When the (130) surface of LuFe4Ge2 (Pnnm) is calculated with r2SCAN, the surface energy per unit area is 1.76 J m⁻².
When Ag2TeS3 (Cc) is calculated with HSE06, the calculated smallest direct gap is 1.97 eV and the calculated band gap in the presence of spin-orbit coupling is 1.94 eV.
We ran r2SCAN+D4 on HfSe3 (P21/m) and found that its exfoliation energy (E_exf) is 16.2 meV Å⁻² and its exfoliation energy without dispersion correction is 5.16 meV Å⁻².
We ran r2SCAN on Th3CoCd3 (Fd-3m) and found that its net spin moment is 0.00 μB per atom.